Relaxed structures from a DFT study of interstitial B at the 30° Shockley partial in Ge (Fd-3m)

They can include metastable forms and reference structures, such as a clean host or a free molecule. Learned potentials proposed many of the starting structures, and made any amorphous part.

The defect in the perfect supercell (BGe576, charge -1), relaxed in r2SCAN:
577
Lattice="20.8635 -19.6703 0 20.8635 19.6703 0 0 0 16.0607" pbc="T T T"
Ge 20.86 -17.214 0
Ge 23.179 -16.396 0
Ge 16.238 -13.906 0.002
Ge 23.186 -13.935 -0.001
Ge 18.557 -13.098 -0.001
Ge 11.591 -10.643 0.001
Ge 18.558 -10.644 -0.001
Ge 13.912 -9.829 0
Ge 13.913 -7.373 -0.001
Ge 9.268 -6.556 -0.001
Ge 9.269 -4.1 -0.001
Ge 4.623 -3.284 -0.001
Ge 11.59 -3.285 -0.001
Ge 4.626 -0.828 -0.001
Ge 11.59 -0.829 -0.001
Ge 18.552 -0.829 -0.002
Ge 25.509 -0.82 0
Ge 39.396 -0.826 -0.001
Ge 6.946 -0.014 0
Ge 13.911 -0.015 -0.002
Ge 20.87 -0.005 -0.001
Ge 27.824 0.01 0.002
Ge 34.78 0.065 0.013
Ge 6.946 2.44 -0.002
Ge 13.911 2.44 -0.002
Ge 20.866 2.453 -0.001
Ge 27.819 2.47 0.003
Ge 34.785 2.51 0.008
Ge 9.265 3.249 0
Ge 16.231 3.257 0
Ge 23.183 3.277 0
Ge 30.13 3.311 0.007
Ge 37.104 3.313 0.004
Ge 9.263 5.7 -0.001
Ge 16.229 5.711 0
Ge 23.179 5.736 -0.001
Ge 30.13 5.763 0.003
Ge 11.586 6.494 0.008
Ge 25.496 6.56 0
Ge 32.453 6.572 0.002
Ge 11.583 8.935 0.003
Ge 25.493 9.019 0
Ge 13.929 9.656 0.015
Ge 27.81 9.844 0.001
Ge 27.809 12.3 0
Ge 23.166 13.109 0
Ge 23.168 15.567 -0.001
Ge 20.852 19.663 0.001
Ge 32.418 -2.968 0.071
Ge 32.411 -0.573 0.08
Ge 33.636 -6.554 1.822
Ge 19.706 -16.386 2.008
Ge 19.711 -13.928 2.007
Ge 26.662 -13.939 2.004
Ge 15.073 -13.096 2.01
Ge 22.029 -13.111 2.006
Ge 22.035 -10.652 2.005
Ge 28.987 -10.66 1.994
Ge 15.074 -10.642 2.009
Ge 10.429 -9.827 2.009
Ge 17.395 -9.83 2.006
Ge 24.354 -9.833 2.001
Ge 10.429 -7.372 2.008
Ge 17.399 -7.374 2.005
Ge 24.381 -7.373 1.993
Ge 31.326 -7.369 1.958
Ge 12.751 -6.557 2.007
Ge 19.72 -6.559 2.003
Ge 26.711 -6.564 1.969
Ge 5.786 -4.099 2.007
Ge 12.752 -4.101 2.007
Ge 19.718 -4.102 2.005
Ge 26.679 -4.101 2.003
Ge 33.599 -4.061 1.965
Ge 8.106 -3.284 2.007
Ge 15.073 -3.287 2.006
Ge 22.036 -3.282 2.005
Ge 28.993 -3.269 1.997
Ge 35.92 -3.264 2.005
Ge 1.151 -0.824 2.007
Ge 8.108 -0.829 2.007
Ge 15.073 -0.831 2.006
Ge 22.031 -0.823 2.006
Ge 28.98 -0.802 2.015
Ge 35.93 -0.802 2.006
Ge 3.47 -0.004 2.007
Ge 10.429 -0.016 2.008
Ge 17.392 -0.014 2.007
Ge 24.348 -0.001 2.007
Ge 38.248 0.009 2.006
Ge 10.43 2.439 2.008
Ge 17.39 2.442 2.009
Ge 3.475 2.454 2.007
Ge 24.343 2.459 2.008
Ge 38.252 2.469 2.008
Ge 12.752 3.247 2.012
Ge 5.794 3.272 2.006
Ge 19.706 3.271 2.007
Ge 26.658 3.286 2.011
Ge 33.613 3.311 2.018
Ge 12.754 5.698 2.015
Ge 19.702 5.73 2.007
Ge 26.656 5.745 2.01
Ge 33.616 5.763 2.014
Ge 8.117 6.55 2.002
Ge 15.078 6.501 2.025
Ge 22.018 6.554 2.007
Ge 28.97 6.575 2.013
Ge 15.082 8.946 2.042
Ge 22.014 9.013 2.006
Ge 28.971 9.03 2.009
Ge 10.441 9.833 1.992
Ge 17.375 9.823 2.002
Ge 24.331 9.835 2.007
Ge 17.324 12.287 1.971
Ge 24.328 12.293 2.007
Ge 19.657 13.105 1.989
Ge 26.646 13.116 2.007
Ge 19.685 15.567 2.002
Ge 22.006 16.386 2.005
Ge 31.254 0.13 2.086
Ge 31.271 2.559 2.053
Ge 13.887 12.315 3.942
Ge 20.863 -17.211 4.015
Ge 23.181 -16.392 4.014
Ge 16.23 -13.926 4.016
Ge 23.187 -13.934 4.013
Ge 18.55 -13.11 4.014
Ge 25.505 -13.115 4.011
Ge 18.554 -10.652 4.014
Ge 25.512 -10.655 4.009
Ge 11.591 -10.64 4.018
Ge 13.912 -9.827 4.016
Ge 20.874 -9.835 4.012
Ge 27.832 -9.837 4.004
Ge 13.915 -7.372 4.015
Ge 20.885 -7.378 4.009
Ge 27.842 -7.376 3.997
Ge 9.265 -6.556 4.016
Ge 16.238 -6.559 4.014
Ge 23.207 -6.56 4.003
Ge 30.164 -6.563 3.979
Ge 9.268 -4.1 4.015
Ge 16.236 -4.104 4.013
Ge 23.197 -4.101 4.012
Ge 30.148 -4.098 4.005
Ge 37.079 -4.102 4.008
Ge 4.624 -3.28 4.013
Ge 11.59 -3.286 4.015
Ge 18.557 -3.288 4.013
Ge 25.516 -3.282 4.011
Ge 32.464 -3.271 4.008
Ge 4.63 -0.822 4.014
Ge 11.591 -0.831 4.015
Ge 18.554 -0.832 4.013
Ge 25.505 -0.821 4.017
Ge 32.45 -0.802 4.023
Ge 39.402 -0.819 4.014
Ge 6.95 -0.005 4.014
Ge 13.912 -0.018 4.016
Ge 20.87 -0.006 4.015
Ge 27.818 0.008 4.022
Ge 34.77 0.011 4.018
Ge 41.72 0 4.015
Ge 13.914 2.436 4.018
Ge 6.954 2.453 4.013
Ge 20.867 2.453 4.015
Ge 27.816 2.47 4.022
Ge 34.771 2.471 4.019
Ge 16.235 3.249 4.023
Ge 9.273 3.27 4.012
Ge 23.183 3.277 4.016
Ge 37.091 3.286 4.016
Ge 9.276 5.729 4.01
Ge 16.235 5.701 4.029
Ge 23.178 5.736 4.016
Ge 30.123 5.785 4.036
Ge 11.595 6.548 4.009
Ge 18.543 6.55 4.015
Ge 25.495 6.561 4.018
Ge 32.452 6.576 4.021
Ge 11.598 9.01 4.002
Ge 18.537 9.012 4.012
Ge 25.492 9.02 4.016
Ge 13.91 9.845 4.007
Ge 20.853 9.833 4.013
Ge 27.808 9.848 4.015
Ge 20.831 12.293 4.002
Ge 27.806 12.302 4.016
Ge 16.208 13.106 4.006
Ge 23.156 13.112 4.008
Ge 23.168 15.571 4.013
Ge 18.532 16.391 4.012
Ge 30.115 3.341 4.052
Ge 19.703 -16.391 6.022
Ge 19.708 -13.932 6.022
Ge 26.664 -13.937 6.019
Ge 15.069 -13.107 6.023
Ge 22.027 -13.114 6.02
Ge 22.033 -10.655 6.019
Ge 28.986 -10.659 6.014
Ge 15.072 -10.65 6.022
Ge 10.428 -9.824 6.024
Ge 17.393 -9.834 6.021
Ge 24.353 -9.837 6.018
Ge 10.43 -7.37 6.023
Ge 17.401 -7.377 6.021
Ge 24.36 -7.378 6.015
Ge 31.31 -7.379 5.997
Ge 12.751 -6.557 6.022
Ge 19.724 -6.562 6.02
Ge 26.68 -6.562 6.011
Ge 33.628 -6.565 6.009
Ge 5.785 -4.096 6.021
Ge 12.753 -4.102 6.022
Ge 19.719 -4.106 6.021
Ge 26.674 -4.102 6.02
Ge 33.609 -4.1 6.024
Ge 8.106 -3.281 6.021
Ge 15.074 -3.29 6.021
Ge 22.037 -3.285 6.022
Ge 28.992 -3.282 6.019
Ge 35.926 -3.279 6.021
Ge 1.152 -0.821 6.022
Ge 8.11 -0.824 6.021
Ge 15.075 -0.836 6.021
Ge 22.03 -0.827 6.023
Ge 28.982 -0.821 6.024
Ge 35.926 -0.818 6.024
Ge 3.471 -0.001 6.022
Ge 10.43 -0.008 6.021
Ge 17.395 -0.021 6.023
Ge 24.346 -0.004 6.025
Ge 31.296 0.009 6.034
Ge 38.244 0.002 6.023
Ge 10.433 2.45 6.019
Ge 17.396 2.433 6.025
Ge 3.476 2.457 6.021
Ge 24.341 2.457 6.025
Ge 31.292 2.474 6.03
Ge 38.248 2.461 6.023
Ge 5.795 3.275 6.02
Ge 12.752 3.267 6.019
Ge 19.707 3.272 6.022
Ge 26.656 3.282 6.029
Ge 33.611 3.29 6.026
Ge 12.752 5.726 6.017
Ge 19.703 5.733 6.022
Ge 26.654 5.744 6.027
Ge 33.613 5.748 6.025
Ge 8.119 6.552 6.018
Ge 15.069 6.551 6.02
Ge 22.019 6.557 6.023
Ge 28.961 6.596 6.034
Ge 15.059 9.016 6.016
Ge 22.014 9.017 6.022
Ge 28.966 9.045 6.028
Ge 10.442 9.829 6.012
Ge 17.377 9.834 6.019
Ge 24.33 9.839 6.022
Ge 17.371 12.294 6.017
Ge 24.317 12.297 6.021
Ge 19.688 13.112 6.021
Ge 26.639 13.118 6.022
Ge 19.691 15.572 6.021
Ge 22.01 16.39 6.022
Ge 20.862 -17.212 8.03
Ge 23.18 -16.393 8.029
Ge 16.229 -13.928 8.03
Ge 23.186 -13.935 8.028
Ge 18.549 -13.111 8.029
Ge 25.504 -13.117 8.027
Ge 18.553 -10.653 8.028
Ge 25.511 -10.658 8.026
Ge 11.59 -10.645 8.03
Ge 13.911 -9.83 8.029
Ge 20.873 -9.837 8.027
Ge 27.83 -9.841 8.026
Ge 13.914 -7.375 8.028
Ge 20.886 -7.379 8.03
Ge 27.836 -7.381 8.023
Ge 9.266 -6.553 8.028
Ge 16.235 -6.561 8.028
Ge 23.21 -6.562 8.032
Ge 30.154 -6.565 8.009
Ge 9.269 -4.098 8.029
Ge 16.236 -4.105 8.029
Ge 23.199 -4.103 8.031
Ge 30.146 -4.105 8.031
Ge 37.079 -4.1 8.034
Ge 4.625 -3.279 8.03
Ge 11.59 -3.284 8.028
Ge 18.557 -3.291 8.029
Ge 25.519 -3.286 8.033
Ge 32.462 -3.282 8.043
Ge 4.63 -0.822 8.029
Ge 11.592 -0.828 8.027
Ge 18.555 -0.836 8.03
Ge 25.508 -0.825 8.032
Ge 32.452 -0.814 8.041
Ge 39.401 -0.82 8.032
Ge 6.95 -0.005 8.028
Ge 13.913 -0.016 8.025
Ge 20.87 -0.007 8.03
Ge 27.826 -0.007 8.037
Ge 34.769 0.005 8.034
Ge 41.72 -0.001 8.03
Ge 13.914 2.439 8.022
Ge 6.954 2.453 8.028
Ge 20.866 2.452 8.029
Ge 27.82 2.458 8.034
Ge 34.77 2.465 8.033
Ge 9.274 3.27 8.027
Ge 16.232 3.259 8.023
Ge 23.182 3.277 8.031
Ge 30.127 3.31 8.024
Ge 37.089 3.284 8.031
Ge 9.277 5.728 8.025
Ge 16.229 5.716 8.021
Ge 23.178 5.737 8.03
Ge 30.128 5.764 8.026
Ge 11.595 6.546 8.024
Ge 18.541 6.554 8.028
Ge 25.493 6.563 8.031
Ge 32.452 6.57 8.03
Ge 11.595 9.006 8.024
Ge 18.535 9.015 8.029
Ge 25.492 9.022 8.03
Ge 13.911 9.831 8.03
Ge 20.852 9.835 8.03
Ge 27.806 9.854 8.034
Ge 20.834 12.295 8.039
Ge 27.806 12.307 8.03
Ge 16.212 13.108 8.032
Ge 23.158 13.113 8.034
Ge 23.169 15.571 8.031
Ge 18.533 16.391 8.031
Ge 13.894 12.297 8.062
Ge 19.703 -16.39 10.037
Ge 19.708 -13.931 10.036
Ge 26.662 -13.94 10.034
Ge 15.071 -13.103 10.037
Ge 22.027 -13.114 10.035
Ge 22.032 -10.655 10.034
Ge 28.988 -10.666 10.033
Ge 15.073 -10.647 10.036
Ge 10.429 -9.827 10.037
Ge 17.394 -9.833 10.036
Ge 24.351 -9.839 10.034
Ge 10.429 -7.371 10.036
Ge 17.397 -7.377 10.035
Ge 24.377 -7.379 10.043
Ge 31.311 -7.385 10.013
Ge 12.751 -6.557 10.035
Ge 19.718 -6.561 10.035
Ge 5.786 -4.096 10.038
Ge 12.752 -4.101 10.035
Ge 19.718 -4.105 10.037
Ge 26.682 -4.106 10.043
Ge 8.107 -3.283 10.036
Ge 15.073 -3.287 10.035
Ge 22.036 -3.283 10.037
Ge 35.923 -3.276 10.044
Ge 1.151 -0.823 10.039
Ge 8.109 -0.827 10.036
Ge 15.072 -0.831 10.034
Ge 22.031 -0.824 10.037
Ge 28.988 -0.829 10.045
Ge 35.926 -0.814 10.043
Ge 3.469 -0.004 10.037
Ge 10.429 -0.013 10.034
Ge 17.392 -0.015 10.034
Ge 24.348 -0.002 10.038
Ge 38.244 0.004 10.041
Ge 31.281 0.057 10.023
Ge 10.431 2.442 10.033
Ge 17.391 2.44 10.031
Ge 3.475 2.455 10.036
Ge 24.343 2.457 10.037
Ge 31.285 2.504 10.026
Ge 38.248 2.463 10.039
Ge 5.794 3.271 10.035
Ge 12.753 3.25 10.027
Ge 19.706 3.271 10.035
Ge 26.658 3.285 10.037
Ge 33.612 3.297 10.037
Ge 12.756 5.702 10.022
Ge 19.702 5.73 10.034
Ge 26.656 5.744 10.037
Ge 33.614 5.752 10.037
Ge 8.117 6.546 10.034
Ge 15.072 6.527 10.025
Ge 22.018 6.555 10.036
Ge 28.97 6.576 10.036
Ge 15.065 8.98 10.028
Ge 22.014 9.014 10.036
Ge 28.97 9.031 10.036
Ge 10.443 9.82 10.037
Ge 17.37 9.83 10.037
Ge 24.331 9.837 10.037
Ge 24.331 12.295 10.036
Ge 26.648 13.119 10.038
Ge 19.687 15.57 10.042
Ge 22.007 16.388 10.039
Ge 26.708 -6.568 10.054
Ge 33.627 -6.582 10.125
Ge 33.613 -4.112 10.058
Ge 29.005 -3.3 10.057
Ge 17.327 12.294 10.068
Ge 19.659 13.108 10.05
Ge 20.862 -17.211 12.044
Ge 23.18 -16.395 12.043
Ge 16.232 -13.919 12.044
Ge 23.185 -13.935 12.042
Ge 18.552 -13.106 12.044
Ge 25.503 -13.12 12.042
Ge 25.509 -10.659 12.041
Ge 11.591 -10.643 12.044
Ge 18.555 -10.649 12.043
Ge 13.912 -9.829 12.044
Ge 20.875 -9.834 12.043
Ge 27.829 -9.848 12.042
Ge 13.913 -7.373 12.043
Ge 20.881 -7.377 12.042
Ge 9.268 -6.556 12.044
Ge 16.235 -6.559 12.043
Ge 23.201 -6.559 12.042
Ge 9.269 -4.1 12.044
Ge 16.234 -4.102 12.043
Ge 23.198 -4.1 12.044
Ge 4.624 -3.281 12.046
Ge 11.59 -3.285 12.043
Ge 18.555 -3.286 12.043
Ge 25.517 -3.281 12.047
Ge 32.434 -3.177 12.005
Ge 4.627 -0.826 12.045
Ge 11.59 -0.83 12.043
Ge 18.552 -0.829 12.043
Ge 25.51 -0.821 12.045
Ge 32.432 -0.739 12.026
Ge 6.947 -0.011 12.043
Ge 13.911 -0.015 12.042
Ge 20.87 -0.005 12.044
Ge 27.824 0.01 12.043
Ge 34.772 0.026 12.048
Ge 41.718 -0.002 12.046
Ge 6.949 2.444 12.043
Ge 13.911 2.44 12.04
Ge 20.866 2.453 12.043
Ge 27.819 2.469 12.043
Ge 34.774 2.481 12.046
Ge 9.269 3.257 12.04
Ge 16.232 3.252 12.037
Ge 23.183 3.277 12.045
Ge 30.128 3.314 12.04
Ge 37.094 3.296 12.045
Ge 9.27 5.71 12.039
Ge 16.232 5.705 12.032
Ge 23.179 5.736 12.044
Ge 30.13 5.765 12.043
Ge 11.596 6.506 12.027
Ge 18.542 6.547 12.041
Ge 25.496 6.56 12.045
Ge 32.453 6.572 12.045
Ge 11.612 8.951 12.025
Ge 18.535 9.006 12.041
Ge 25.493 9.019 12.044
Ge 13.917 9.812 12.021
Ge 20.852 9.83 12.043
Ge 27.81 9.844 12.045
Ge 20.852 12.289 12.039
Ge 27.81 12.3 12.044
Ge 23.169 13.11 12.041
Ge 23.169 15.568 12.046
Ge 18.523 16.389 12.049
Ge 27.887 -7.385 12.069
Ge 30.242 -6.616 12.079
Ge 30.169 -4.13 12.075
Ge 37.067 -4.11 12.053
Ge 39.399 -0.816 12.051
Ge 16.126 13.091 12.084
Ge 13.786 12.254 12.242
Ge 26.639 -13.974 14.05
Ge 24.358 -9.831 14.05
Ge 31.516 -7.633 13.97
Ge 24.369 -7.373 14.046
B 33.617 -7.248 14.018
Ge 19.719 -6.558 14.05
Ge 10.429 2.441 14.05
Ge 31.285 2.51 14.049
Ge 12.75 3.253 14.05
Ge 12.75 5.706 14.047
Ge 8.088 6.492 14.05
Ge 15.076 6.508 14.041
Ge 15.066 8.953 14.02
Ge 10.39 9.641 14.037
Ge 17.371 9.82 14.047
Ge 17.384 12.284 14.032
Ge 19.695 13.104 14.045
Ge 19.722 -16.366 14.053
Ge 19.72 -13.913 14.052
Ge 15.072 -13.1 14.053
Ge 22.037 -13.103 14.051
Ge 28.927 -10.737 14.052
Ge 15.074 -10.644 14.052
Ge 22.04 -10.647 14.05
Ge 10.429 -9.828 14.053
Ge 17.395 -9.83 14.051
Ge 10.43 -7.372 14.052
Ge 17.398 -7.374 14.051
Ge 12.751 -6.557 14.052
Ge 26.692 -6.564 14.056
Ge 5.786 -4.099 14.052
Ge 12.752 -4.101 14.051
Ge 19.717 -4.102 14.051
Ge 26.68 -4.103 14.052
Ge 33.614 -3.55 14.081
Ge 8.107 -3.284 14.052
Ge 15.073 -3.286 14.051
Ge 22.035 -3.281 14.051
Ge 28.992 -3.262 14.056
Ge 35.993 -3.169 14.054
Ge 1.146 -0.829 14.053
Ge 8.108 -0.828 14.052
Ge 15.072 -0.831 14.051
Ge 22.031 -0.823 14.052
Ge 28.984 -0.802 14.051
Ge 35.965 -0.733 14.063
Ge 3.462 -0.014 14.053
Ge 10.429 -0.014 14.051
Ge 17.392 -0.013 14.051
Ge 24.349 -0.001 14.053
Ge 31.285 0.065 14.055
Ge 38.275 0.06 14.058
Ge 3.463 2.44 14.052
Ge 17.39 2.443 14.05
Ge 24.343 2.459 14.053
Ge 38.271 2.506 14.055
Ge 5.778 3.247 14.051
Ge 19.706 3.271 14.051
Ge 26.66 3.285 14.053
Ge 33.614 3.303 14.055
Ge 19.701 5.729 14.05
Ge 26.656 5.744 14.053
Ge 33.615 5.757 14.053
Ge 22.018 6.554 14.052
Ge 28.971 6.575 14.054
Ge 22.014 9.013 14.051
Ge 28.971 9.03 14.053
Ge 24.332 9.835 14.052
Ge 24.328 12.293 14.052
Ge 26.647 13.114 14.052
Ge 19.687 15.563 14.052
Ge 22.004 16.384 14.053
Ge 33.027 -5.649 15.07
Ge 13.862 12.059 15.836
Ge 30.32 -6.549 15.935
Ge 27.929 -7.356 16.023
Ge 30.186 -4.058 16.048
Ge 16.142 13.061 15.994
Ge 25.504 -13.118 16.057
Ge 25.515 -10.655 16.057
Ge 20.878 -9.83 16.058
Ge 27.829 -9.825 16.052
Ge 20.884 -7.374 16.057
Ge 16.235 -6.558 16.059
Ge 23.205 -6.557 16.054
Ge 16.235 -4.102 16.059
Ge 23.199 -4.098 16.058
Ge 37.052 -4.124 16.056
Ge 18.555 -3.285 16.059
Ge 25.517 -3.279 16.058
Ge 18.542 6.546 16.059
Ge 18.535 9.005 16.055
Ge 20.852 9.83 16.058
Ge 20.847 12.289 16.057
Ge 18.514 16.374 16.057
